Q: What does HISS give for low-density amorphous InGaZnO₄ (5.24 g/cm³) containing one interstitial O₂ molecule (remark: a learned potential made the glass; not checked against measurements; only 4 of 8 sites gave a value; it may sooner change its charge at most sites; a lower hop is often missed; one hop doesn't show how mobile it is; the sites that gave a value needn't be typical)?
A: The standard deviation σ over sites neighbouring voids of the smallest energy barrier for O₂ to reach another site in one jump in the 0 charge state is 0.76 eV.

Task: estimate the DD-PBE0 result for interstitial N₂ in amorphous Ga-Zn-O (Ga:Zn = 1:5) (remark: a learned potential made the glass; not checked against measurements; a lower hop is often missed; one hop doesn't show how mobile it is).
Answer: standard deviation σ over sites neighbouring voids of the smallest energy barrier for N₂ to reach another site in one jump in the 0 charge state 0.54 eV

Q: What does HSE06 give for interstitial N₂ in an amorphous In–Ga–Zn oxide with atomic ratio In:Ga:Zn = 2:2:1 (remark: a learned potential made the glass; not checked against measurements; a lower hop is often missed; one hop doesn't show how mobile it is; the sites that gave a value needn't be typical)?
A: The standard deviation σ over sites neighbouring voids of the smallest energy barrier for N₂ to reach another site in one jump in the 0 charge state is 0.54 eV.

Q: What does HSE06 give for interstitial O₂ in amorphous In-Ga-O (In:Ga = 1:5) (remark: a learned potential made the glass; not checked against measurements; only 4 of 8 sites gave a value; it may sooner change its charge at most sites; a lower hop is often missed; one hop doesn't show how mobile it is; the sites that gave a value needn't be typical)?
A: The standard deviation σ over sites neighbouring voids of the smallest energy barrier for O₂ to reach another site in one jump in the 0 charge state is 0.79 eV.

Task: estimate the HSE06 result for interstitial N₂ in an amorphous In–Ga–Zn oxide with atomic ratio In:Ga:Zn = 1:3:2 (remark: a learned potential made the glass; not checked against measurements; a lower hop is often missed; one hop doesn't show how mobile it is).
Answer: standard deviation σ over sites neighbouring voids of the smallest energy barrier for N₂ to reach another site in one jump in the 0 charge state 0.91 eV